crystal & case & method & remark & result \\
\hline
a-Ga-Zn-O (Ga:Zn = 5:1) containing an O_i defect & site that forms a peroxide in charge state 0, with one O bonded to Ga at 2.00 Å and Zn at 2.32 Å and the other to Ga at 1.89 and 1.93 Å & HSE06 (relaxed in HSE06) & a learned potential made the glass; not checked against measurements, and a related check on crystals missed; the RPA puts such levels lower in energy; one site in one model & transition level below conduction band (0/-2) 1.72 eV \\
CH$_{3}$CH(CH$_{2}$)CH$_{3}$* → CH$_{3}$C(CH$_{2}$)CH$_{3}$* + H* on Al/Co-terminated CoAl(110) & - & harmonic transition-state theory on r2SCAN+rVV10//rev-vdW-DF2 & the same calculation in rev-vdW-DF2 missed its lab check on barriers; the slab's lower magnetic state isn't used & log10 of the forward rate constant in s⁻¹ (200 °C) 11.6; log10 of the forward rate constant in s⁻¹ (300 °C) 11.7; log10 of the forward rate constant in s⁻¹ (400 °C) 11.7; log10 of the backward rate constant in s⁻¹ (300 °C, per site at unit coverages) 5.2 \\